Simulation summary

Pb2(HF2)(PF6)F2 (P-1), (10-1) surface, ending in 2 F over F; r2SCAN+rVV10; lowest empty surface level below the bottom of the conduction band: 0.25 eV; isotropic surface stress f (tensile positive): 0.4 N/m
sodium sulphate-V, (001)-oriented surface, terminated by 2 O, with Na₂S beneath; DFT-r2SCAN; lowest empty surface level below the bottom of the conduction band: 0.15 eV; isotropic surface stress f (tensile positive): 0.7 N/m
BiSrS₂F (P4/nmm), (100)-oriented surface, BiSrS2F-terminated, with BiSrS2F beneath; r2SCAN+rVV10; lowest empty surface level below the bottom of the conduction band: 0.36 eV; isotropic surface stress f (tensile positive): 0.2 N/m
Ba3In2O5F2 (I4/mmm), (105) surface, ending in half a plane of BaIn2O2 over Ba; DFT-r2SCAN; lowest empty surface level below the bottom of the conduction band: 1.42 eV; isotropic surface stress f (tensile positive): 0.9 N/m
ZnGeAsP (I2₁2₁2₁), (011)-oriented surface, terminated by half a plane of As, with Zn beneath; DFT-r2SCAN; lowest empty surface level below the bottom of the conduction band: 0.41 eV; isotropic surface stress f (tensile positive): 2.5 N/m
cobalt fluoride (Fm3̄m), (331)-oriented surface, F-terminated, with Co beneath; r2SCAN+U; lowest empty surface level below the bottom of the conduction band: 0.38 eV; isotropic surface stress f (tensile positive): 2.3 N/m
SrCaMgSbP (Cmc21), (010) surface, ending in Sr over P; r2SCAN+rVV10; lowest empty surface level below the bottom of the conduction band: 0.20 eV; isotropic surface stress f (tensile positive): -0.9 N/m
AlSr₃O₄F (I4/mcm), (100)-oriented surface, Sr-terminated, with 2 O beneath; DFT-r2SCAN; lowest empty surface level below the bottom of the conduction band: 1.54 eV; isotropic surface stress f (tensile positive): 0.8 N/m
BiBaO₂Cl (Cmcm), (101)-oriented surface, terminated by 0.5 Cl (out of BaBiCl), with O, BaBiCl₀.₅ (out of BaBiCl) and O beneath; DFT-r2SCAN; lowest empty surface level below the bottom of the conduction band: 0.36 eV; isotropic surface stress f (tensile positive): 0.5 N/m
La2Cu2O5 (Pbam), (111) surface, ending in O (out of LaCuO) over La, Cu, O, O, LaCu (out of LaCuO) and O; DFT-r2SCAN; lowest empty surface level below the bottom of the conduction band: 0.20 eV; isotropic surface stress f (tensile positive): 1.2 N/m
AlCuSeS (Cc), (010)-oriented surface, AlSeS-terminated, with Cu beneath; DFT-r2SCAN; lowest empty surface level below the bottom of the conduction band: 0.17 eV; isotropic surface stress f (tensile positive): 0.5 N/m
BeZnTe₂ (Pmn2₁), (010)-oriented surface, ZnTe-terminated, with BeTe beneath; r2SCAN+rVV10; lowest empty surface level below the bottom of the conduction band: 0.10 eV; isotropic surface stress f (tensile positive): 0.4 N/m
cobalt tetraborate (Cmcm), (001)-oriented surface, terminated by half a plane of O, with half a plane of B, half a plane of O and CoB₂O₃ beneath; r2SCAN+U; lowest empty surface level below the bottom of the conduction band: 0.25 eV; isotropic surface stress f (tensile positive): -1.1 N/m
Bi₂OS₂ (P4/nmm), (100)-oriented surface, Bi₂OS₂-terminated, with Bi₂OS₂ beneath; r2SCAN+rVV10; lowest empty surface level below the bottom of the conduction band: 0.33 eV; isotropic surface stress f (tensile positive): 0.4 N/m
ilmenite-type ZnSiO3 (R-3), (0001) surface, ending in Zn over 3 O; DFT-r2SCAN; lowest empty surface level below the bottom of the conduction band: 0.29 eV; isotropic surface stress f (tensile positive): -1.5 N/m
copper(II) sulfate (Pnma), (011)-oriented surface, terminated by half a plane of CuO₂, with O beneath; DFT-r2SCAN; lowest empty surface level below the bottom of the conduction band: 0.12 eV; isotropic surface stress f (tensile positive): -0.3 N/m
Zn₂MgF₆ (P4₂/mnm), (001)-oriented surface, ZnF₂-terminated, with MgF₂ beneath; DFT-r2SCAN; lowest empty surface level below the bottom of the conduction band: 0.26 eV; isotropic surface stress f (tensile positive): 0.7 N/m
W₂AgYO₈ (C2/m), (111̄)-oriented surface, Ag-terminated, with half a plane of O, half a plane of O and O beneath; DFT-r2SCAN; lowest empty surface level below the bottom of the conduction band: 0.11 eV; isotropic surface stress f (tensile positive): 1.0 N/m
AlGaSb₂ (I4̄2d), (001)-oriented surface, terminated by half a plane of Sb, with GaAl beneath; r2SCAN+rVV10; lowest empty surface level below the bottom of the conduction band: 0.26 eV; isotropic surface stress f (tensile positive): 1.2 N/m
gadolinium scandate (P6₃/mmc), (101̄1)-oriented surface, terminated by half a plane of Gd, with 2 O beneath; DFT-r2SCAN; lowest empty surface level below the bottom of the conduction band: 0.34 eV; isotropic surface stress f (tensile positive): 0.7 N/m
cobalt orthogermanate (R3̄m), (112̄0)-oriented surface, terminated by half a plane of CoO₂, with CoGeO₂ beneath; r2SCAN+U; lowest empty surface level below the bottom of the conduction band: 0.11 eV; isotropic surface stress f (tensile positive): -0.8 N/m
Sr2Sn (Pnma), (100) surface, ending in Sr over Sr; DFT-r2SCAN; lowest empty surface level below the bottom of the conduction band: 0.24 eV; isotropic surface stress f (tensile positive): 0.3 N/m
Sr5Cu2O8 (I4/mmm), (110) surface, ending in half a plane of Sr over 4 O; DFT-r2SCAN (remark: The ionisation energy lies outside the usual range, so it may be wrong); lowest empty surface level below the bottom of the conduction band: 0.30 eV; isotropic surface stress f (tensile positive): -0.6 N/m
rhombohedral La2NiMnO6 (R-3), (10-11) surface, ending in half a plane of Ni over O; r2SCAN+U; lowest empty surface level below the bottom of the conduction band: 0.19 eV; isotropic surface stress f (tensile positive): -0.5 N/m